Simulation summary

Calculations on Mo2Co3Si4 (Imm2) (+3.6% biaxial strain in the (001) plane) with DFT-r2SCAN (remark: doubtful) yield a strain energy of 35.78 meV/atom.
Calculations on Sr3Cu2Zn2As4 (P-3m1) (+1.2% biaxial strain in the (0001) plane) with SevenNet-l3i5 (machine-learned potential) yield a strain energy of 2.441 meV/atom and a mean in-plane stress σ_∥ (positive = tensile) of 1.393 GPa.
With SevenNet-l3i5 (machine-learned potential), we obtain for UAu2 (Cmmm) (+1% biaxial strain in the (001) plane) a strain energy of 2.999 meV/atom and a mean in-plane stress σ_∥ (positive = tensile) of 2.251 GPa.
With DFT-r2SCAN, we obtain for PtNi7 (P-6m2) (+2.4% biaxial strain in the (0001) plane) (remark: doubtful) a strain energy of 12.61 meV/atom.